Calculated properties

A15 V3As (space group Pm-3n) by DFT-r2SCAN -> bulk modulus 208 GPa
plumboselite (Pb3O2(SeO3)) (space group Cmc21) by r²SCAN+rVV10 -> bulk modulus 40 GPa
NaNi(SO4)F·2H2O (space group P21/m) by r²SCAN+U -> bulk modulus 50 GPa
KPb2(CO3)2F (space group P63/mmc) by r²SCAN+rVV10 -> bulk modulus 60 GPa
Pd2HfSi (space group Cmcm, No. 63) by DFT-r2SCAN -> bulk modulus 187 GPa
Sc6Ru5Pt (space group Cmmm, No. 65) by DFT-r2SCAN -> bulk modulus 154 GPa
Ba2Ag5Ga3 (space group P-4m2, No. 115) by DFT-r2SCAN -> bulk modulus 54 GPa
MnAgAu (space group I4mm, No. 107) by DFT-r2SCAN -> bulk modulus 113 GPa
MnAl3 (space group I4/mmm, No. 139) by DFT-r2SCAN -> bulk modulus 80 GPa
Fe3Ni (space group R-3m) by DFT-r2SCAN -> bulk modulus 189 GPa
Na2AgSb (space group Cmcm, No. 63) by r²SCAN+rVV10 -> bulk modulus 28 GPa
Ca2RuIrSi2 (space group P-4m2) by DFT-r2SCAN -> bulk modulus 82 GPa
ZnGa2Se3S (space group P1, No. 1) by DFT-r2SCAN -> bulk modulus 46 GPa
Y4MgZn2Al (space group R-3m) by DFT-r2SCAN -> bulk modulus 58 GPa
SrSnB2S6 (space group R-3, No. 148) by DFT-r2SCAN -> bulk modulus 51 GPa
Y2Co3Ni (space group R-3m, No. 166) by DFT-r2SCAN -> bulk modulus 112 GPa
Dy3CuSnS7 (space group P63, No. 173) by DFT-r2SCAN -> bulk modulus 66 GPa
Sc4CoPd2Zn (space group R-3m) by DFT-r2SCAN -> bulk modulus 105 GPa
ZnNiP4O12 (space group C2/c, No. 15) by r²SCAN+U -> bulk modulus 72 GPa
SrPt2AlSi (space group P4/nmm) by DFT-r2SCAN -> bulk modulus 116 GPa
Ba2SrMoO6 (space group C2/m, No. 12) by DFT-r2SCAN -> bulk modulus 112 GPa
ordered SrSn0.5Ge0.5Te2 (space group P2/m, No. 10) by r²SCAN+rVV10 -> bulk modulus 42 GPa
Ta3Te4 (space group C2/m, No. 12) by DFT-r2SCAN -> bulk modulus 75 GPa
Zr2Co3Ga (space group P63/mmc, No. 194) by DFT-r2SCAN -> bulk modulus 144 GPa